Calculated properties

According to r²SCAN+U, Zn4CuO5 in I-4, No. 82 has a shear modulus of 33 GPa and a Young's modulus of 93 GPa. At the r2SCAN meta-GGA level, ThHfZr4Ge2O16 in P2 shows a shear modulus of 55 GPa and a Young's modulus of 150 GPa. At the r2SCAN meta-GGA level, CaLi2As in R3m, No. 160 shows a shear modulus of 28 GPa and a Young's modulus of 67 GPa. At the r2SCAN meta-GGA level, ErCsO2 in I-42d, No. 122 shows a shear modulus of 15 GPa and a Young's modulus of 40 GPa.